formula; system; method; result
gaseous Ca(tfac)2; tfac: trifluoroacetylacetonato; PBE0-D3(BJ); "molecular dipole moment 4.07 D; highest occupied molecular orbital (HOMO) energy -7.27 eV; theoretical HOMO–LUMO gap 5.15 eV; zero-point energy (ZPE) 470.2 kJ mol⁻¹; S°_298 662 J/(mol K); harmonic frequency of the strongest IR band 1680 1/cm"
gaseous Co(tBu-amd)2; from the crystal with space group Aea2, 2 formula units per primitive cell; rev-vdW-DF2; "electric dipole moment 1.08 D; lowest harmonic vibrational frequency 9 1/cm; average cobalt–nitrogen bond length 1.988 Å"
titanium–chromium neutral-atom pair in isolation; lowest state found, a positive value means Cr is the positive end of the dipole; scalar-relativistic r2SCAN; "μ(R = 1.1 Å) 0.19 D; μ(R = 1.2 Å) -0.09 D; μ(R = 1.3 Å) -1.63 D; μ(R = 1.4 Å) -1.47 D; μ(R = 1.5 Å) -1.42 D; μ(R = 1.6 Å) -1.73 D"
an isolated pair of neutral B and W atoms; lowest electronic state found, positive if the W end is positive; scalar-relativistic r2SCAN; "μ(R = 0.15 Å) 0.41 D; μ(R = 0.2 Å) 0.47 D; μ(R = 0.25 Å) 1.06 D; μ(R = 0.3 Å) 1.24 D; μ(R = 0.35 Å) 1.31 D; μ(R = 0.4 Å) 1.27 D"
antimony–iridium neutral-atom pair in isolation; lowest state found, a positive value means Ir is the positive end of the dipole; scalar-relativistic r2SCAN; "μ(R = 1.5 Å) -0.86 D; μ(R = 1.6 Å) -0.69 D; μ(R = 1.8 Å) -0.69 D; μ(R = 2 Å) -0.84 D; μ(R = 2.2 Å) -0.95 D"
gaseous CrO2Me2; -; PBE0-D3(BJ); "molecular dipole moment 3.08 D; highest occupied molecular orbital (HOMO) energy -8.99 eV; theoretical HOMO–LUMO gap 5.55 eV; zero-point energy (ZPE) 205.1 kJ mol⁻¹; S°_298 345 J/(mol K); harmonic frequency of the strongest IR band 1142 1/cm"
gaseous C16H41N3Si3 (SMILES CC(C)N=C(N(C(C)C)[Si](C)(C)C)N([Si](C)(C)C)[Si](C)(C)C); from the crystal with space group P-1, 2 formula units per primitive cell; rev-vdW-DF2; "electric dipole moment 2.20 D; average silicon–nitrogen bond length 1.783 Å; average silicon–carbon bond length 1.883 Å"
gaseous GeH3(NEt2); name: (diethylamino)germane; ωB97M-V without VV10//ωB97X-D3(BJ); electric dipole moment 0.66 D